First-principles data

* HgZrV2O8 (I-4): r²SCAN magnetic moment 0.0 μB/atom
* AgHgPb₄ (I422, #97): r²SCAN magnetic moment 0.0 μB/atom
* Zr₂Cu₂Zn (P4/mbm, #127): GGA-PBEsol magnetic moment 0.0 μB/atom
* Li2SrO2 (P-3m1): r²SCAN+rVV10 magnetic moment 0.0 μB/atom
* CrB-type ThPt: GGA-PBEsol magnetic moment 0.0 μB/atom
* stishovite (SiO2) (P42/mnm): r²SCAN+D4 magnetic moment 0.0 μB/atom
* Ba₂HfS₄ (I4/mmm, #139): r²SCAN+rVV10 magnetic moment 0.0 μB/atom
* LiHgSeBr (Pmm2, #25): HSE magnetic moment 0.0 μB/atom
* ZrB (Cmcm): r²SCAN (remark: the magnetic order is undecided) magnetic moment 0.1 μB/atom
* RhSbAs (P21/c): r²SCAN magnetic moment 0.0 μB/atom
* TeSe₅ (P2, #3): optB86b-vdW magnetic moment 0.0 μB/atom
* cubic KSF (Fm3̄m, #225): r²SCAN magnetic moment 0.0 μB/atom
* Na2CaTe2O8 (P2): r²SCAN magnetic moment 0.0 μB/atom
* Ba4Hg (Immm): r²SCAN+rVV10 magnetic moment 0.0 μB/atom
* YBiI₆ (P3̄1m, #162): r²SCAN magnetic moment 0.0 μB/atom
* WReB (Ima2, #46): r²SCAN magnetic moment 0.0 μB/atom
* NaTl₂F₃ (I4/mmm, #139): r²SCAN+rVV10 magnetic moment 0.0 μB/atom
* Zr₄CoP (P4/mcc, #124): r²SCAN (remark: the magnetic order is undecided) magnetic moment 0.0 μB/atom
* CuZnAl (F4̄3m, #216): r²SCAN magnetic moment 0.0 μB/atom
* LaZrN₂ (Fd3̄m, #227): r²SCAN+rVV10 magnetic moment 0.0 μB/atom
* RbBe₂Sb₂ (I4/mmm, #139): r²SCAN+rVV10 magnetic moment 0.0 μB/atom
* AgAlO₂ (silver aluminium oxide) (P6₃/mmc, #194): r²SCAN magnetic moment 0.0 μB/atom
* WSi₂P₄ (P6₃/mmc, #194): r²SCAN+rVV10 magnetic moment 0.0 μB/atom
* Bi4Te2S (R-3m): r²SCAN+rVV10 magnetic moment 0.0 μB/atom